DFT results

At the r2SCAN meta-GGA level, monoclinic LaAuSn$_2$ (space group P2$_1$/m, monoclinic) shows a shear modulus of 31 GPa and a Young's modulus of 79 GPa.
According to r2SCAN meta-GGA, Ti3SbN (space group Imma) has a shear modulus of 51 GPa and a Young's modulus of 139 GPa.
According to r2SCAN+rVV10, trigonal Li$_2$SnF$_6$ (lithium hexafluorostannate) (space group P-31m, trigonal) has a shear modulus of 45 GPa and a Young's modulus of 111 GPa.
According to r2SCAN meta-GGA, hexagonal Nb$_3$AlC$_2$ (space group P6$_3$/mmc, hexagonal) has a shear modulus of 148 GPa and a Young's modulus of 361 GPa.
At the r2SCAN meta-GGA level, SrAu2Cd5 (space group Immm) shows a shear modulus of 16 GPa and a Young's modulus of 45 GPa.
According to r2SCAN meta-GGA, orthorhombic MoAlGe (space group Fdd2, orthorhombic) has a shear modulus of 108 GPa and a Young's modulus of 269 GPa.
At the r2SCAN meta-GGA level, hexagonal PaPt$_2$Al (space group P6$_3$/mmc, hexagonal) shows a shear modulus of 60 GPa and a Young's modulus of 162 GPa.
According to r2SCAN+rVV10, galena (lead sulphide) has a shear modulus of 33 GPa and a Young's modulus of 84 GPa. In the lab, it shows a shear modulus of 34.3 GPa (treated as isotropic solid) and a Young's modulus of 84 GPa (cubic, polycrystal, 293 K).